Calculations on the (11-20) surface of Zr4C2TeSe (P-6m2) (3.5 Å film) with DFT (r2SCAN) yield a mean nearest-neighbour distance of 2.350 Å, a distance between the top and bottom atomic planes of the slab of 3.711 Å and a closest atom–atom distance of 2.177 Å.
Calculations on Fe6InGaB (P-6) with hybrid DFT (HSE06) yield a ΔE_f of -0.01 eV atom⁻¹.
With LDA+U, we obtain for the (010) facet of Cu2O3 (copper sesquioxide) (Fdd2) (5.9 Å slab) a calculated direct gap E_g,dir of 0.401 eV.
Calculations on MgBe3Cd2Se6 (P1) with SCAN (remark: doubtful: it includes the strain energy of another functional's geometry) yield a mixing enthalpy with respect to Cc Be2CdSe3 and Cc Mg2CdSe3 of 21.26 meV atom⁻¹.
With hybrid DFT (HSE06), we obtain for the InAlPSb(11-20) surface (P3m1) (6.3 Å slab) a mean nearest-neighbour distance of 2.511 Å, a distance between the top and bottom atomic planes of the slab of 5.201 Å and a closest atom–atom distance of 2.303 Å.
Calculations on VMo (P4/nmm) with DFT-PBEsol yield a mean atomic volume of 14.1 Å³ per atom.
Calculations on a neutral S vacancy (site 4 of 5) in Hf2TaS5Te (P3m1) (36-atom supercell) with r2SCAN+D3(BJ) yield a mean radial shift ⟨Δr⟩ of the defect's first neighbours (negative if inward) of -0.001 Å and a maximum atomic displacement in the host lattice of 0.028 Å.
With DFT-PBEsol, we obtain for the (11-20) surface of NaAgCdSe2 (P3m1) (4.3 Å film) a conduction band minimum below the vacuum level of 2.77 eV.
Calculations on the In3Al2N2P3(11-20) surface (R3m) (5.7 Å slab) with optB88-vdW (remark: doubtful: it includes the strain energy of another functional's geometry) yield a γ_surf of 1.03 J m⁻².
With DFT-PBEsol, we obtain for a thin (110)-oriented layer of MgNbCo2 (approx. thickness 11 Å, Ga instead of the outermost Mg) an electronic density of states near the Fermi level (within about 0.2 eV) of 0.855 states/eV per atom, an electron spin polarization in an energy window around E_F of 13.65 % and a maximum spin magnetic moment on a single atom of 0.354 Bohr magnetons.
With DFT (r2SCAN), we obtain for the CoNi5(101) surface (P4/mmm) (7.1 Å slab) a calculated energy gap of 0.00 eV.
Calculations on the (110) surface of Y2CuGa (Fm-3m) (7.4 Å film) with r2SCAN+SOC yield a calculated energy gap of 0.00 eV.
With r2SCAN+D3(BJ), we obtain for MgMoO4 (magnesium molybdate) (C2/c) (remark: doubtful) a harmonic mean of the directional hole effective masses of 1.460 m_0.
Calculations on Bi on the Ir site in IrAl3 (P6_3/mmc) (with 5.56% bismuth) with DFT-PBEsol yield an a of 4.293 Å, a cell parameter along the c axis of 7.778 Å, an average bond length at the dopant site (11 nearest neighbors) of 2.963 Å and a volume change per atom of 1.745 %.
Calculations on a neutral Se-on-Sn antisite (site 1 of 2) in TaSn3Se8 (P-3m1) (36-atom supercell) with r2SCAN+D3(BJ) yield a mean radial shift ⟨Δr⟩ of the defect's first neighbours (negative if inward) of -0.036 Å and a maximum atomic displacement in the host lattice of 0.043 Å.
Calculations on Mo4Al4B15C (Cm) with HISS yield an electronic density of states near the Fermi level (within about 0.4 eV) of 0.204 states/eV per atom.